DFT results

When an O atom (neighbours Zn at 1.90 Å (which has 4 O), In at 2.07 Å (4 O), In at 2.08 Å (5 O); 2.93 Å from the defect) at interstitial H (charge -1; as H on metal; nearest metals In at 1.8 Å, Ga at 3.0 Å, Ga at 3.0 Å, In at 3.0 Å and Zn at 3.1 Å) in low-density a-InGaZnO₄ (ρ = 4.75 g/cm³) is calculated with HSE06 ΔSCF on r2SCAN geometries (remark: not checked against measurements; a learned potential made the glass; usually not the lowest form at this charge; without the cell's charged background, about 0.2 eV higher per unit of positive charge), the XPS chemical shift ΔEb of the O 1s level relative to its mean in the defect-free film is -0.61 eV.

We ran HSE06 ΔSCF on r2SCAN geometries on Zr on Hf's site next to interstitial O in monoclinic HfO2 (P21/c) (charge +2, atom: O with 2 O at 1.47 to 1.50 Å and 2 Hf at 2.27 to 2.61 Å, part of the defect) (remark: such values missed their lab check) and found that its O 1s BE shift referenced to the mean over O sites in the pristine host is 6.03 eV.

We ran PBEsol ΔSCF on r2SCAN+rVV10 geometries on an O atom (in C4H12NO3Si; bonded to 2 O) of the adsorbed product of the step O-SiMe2(NMe2)* + O3 → O-SiMe2(NMeCH2-OOOH)* (earlier: SiMe2(NMe2)2 binds at O-H and loses NMe2 as HNMe2) on α-cristobalite SiO2(101) with 4.9 single silanols per nm² (coverage 0.61 per nm²) (remark: not checked against measurements; the product may have lower forms; less sure, as electrons probably drifted into a level that the hole pulls down) and found that its core-level O 1s binding-energy shift (relative to O bonded to 2 O in gaseous O3) is -6.38 eV.

We ran LAK ΔSCF on r2SCAN geometries on an O atom (of a hydroxyl; neighbours Ga at 1.96 Å (which has 5 O), In at 2.37 Å (5 O), In at 2.40 Å (6 O); H at 0.976 Å; 0.98 Å from the defect) at interstitial H (charge +1; as a hydroxyl; nearest metals Ga at 2.4 Å, In at 2.6 Å, In at 2.7 Å, In at 3.0 Å and Ga at 3.3 Å) in amorphous In-Ga-Zn oxide (In:Ga:Zn = 2:2:1) (remark: a learned potential made the glass; includes a lasting rearrangement of the glass; without the cell's charged background, about 0.2 eV higher per unit of positive charge) and found that its XPS chemical shift ΔEb of the O 1s level relative to its mean in the defect-free film is 1.94 eV.